First-principles data

AgRh3Ir2 [P3m1] (under uniaxial strain of -1.5% in the [0001] direction) was studied in PET-MAD-S 1.6 (machine-learned potential), where its volume per atom equals 14.4 A^3/atom.